Calculations on C14 NbMn2 with PW91 yield a calculated band gap of 0.00 eV.
Calculations on TaF5 (I4/m) with HSE06@PBE yield a calculated band gap of 7.55 eV.
Calculations on Be2 Cd3 Se6 Zn1 (P1, No. 1) with DFT (PBE) yield a calculated band gap of 1.37 eV.
Calculations on Cs1 F3 Tl1 (Fm-3m, No. 225) (biaxial ε_∥ = +1.6%, (110) plane) with DFT (PBEsol) yield a calculated band gap of 1.64 eV.
Calculations on a free-standing 2D crystal of Ga1 Sb1 Se2 Te1 (biaxially strained in plane by +3%) with HSE06@PBE yield a calculated band gap of 0.52 eV.
Calculations on Sn3Ge3N8 (Pm) with HSE03 yield a calculated band gap of 1.86 eV.
Calculations on Al2 Ga1 In1 O6 (Cm, No. 8) (+1% uniaxial strain parallel to [001]) with HSE06@PBE yield a calculated band gap of 4.51 eV.
Calculations on ordered AlP0.5Sb0.5 (P4/mmm, No. 123) (at 3 GPa) with WC yield a calculated band gap of 0.00 eV.
With B3LYP, we obtain for HfSiO4 (hafnium silicate) (F-43m, No. 216) a calculated band gap of 6.61 eV. In experiments on HfSiO4 (amorphous), the band gap is 6.0 eV.
With r²SCAN+D3(BJ)-ATM, we obtain for Ga1 Mg2 P4 V1 (I-4, No. 82) a calculated band gap of 0.25 eV.
Calculations on LiNbO3 (C2/m) (+0.5% uniaxial strain along [010]) with DFT (PBEsol) yield a calculated band gap of 3.64 eV. Experiment gives unstrained LiNbO3 (R3c) an optical gap of 3.79 eV.
Calculations on Hf2 Mo1 N4 Nb1 (P3m1, No. 156) (biaxial ε_∥ = +1.6%, (0001) plane) with DFT-LDA yield a calculated band gap of 0.00 eV.
With WC, we obtain for orthorhombic indium monosulfide a calculated band gap of 0.82 eV. Experimentally, it has a band gap of 1.9 eV (orthorhombic).
With DFT (PBE), we obtain for Br3 Cl3 Cs2 Ti1 (R3m, No. 160) (at 3 GPa) a calculated band gap of 1.47 eV.
With GW (G0W0 from PBE), we obtain for ZnSe (zinc selenide) a calculated band gap of 1.85 eV. As measured, it has a band gap of 2.69 eV.
Calculations on a free-standing 2D crystal of Hf1 I2 N2 Zr1 with DFT (PBE) yield a calculated band gap of 0.86 eV.